Calculated properties

At the TASK level, a near-interface oxygen vacancy in the Al$_{2}$O$_{3}$/Ga-terminated GaAs(001) stack (0.1 Å into the amorphous Al2O3 from interface 2, the lower cation-terminated (001) face of GaAs against Al2O3, at a site bonded to 1 Al + 2 Ga) (remark: one site in one model; a lower structure may be missing; the same calculation in HSE06 missed its lab check) shows a thermodynamic charge transition level ε(+2/0) referenced to the GaAs valence band maximum of 0.10 eV.
At the DFT (r2SCAN) level, V_Ga near the interface of HfO$_{2}$ with the (110) face of GaAs (5.0 Å into GaAs from interface 2, lower (110) face of GaAs against HfO$_{2}$, site bonded to 4 As) (remark: one site in one model; a metastable level in HSE06; a broken-symmetry spin state; the same calculation in HSE06 missed its lab check) shows a thermodynamic charge transition level ε(-1/-2) referenced to the GaAs valence band maximum of 0.18 eV.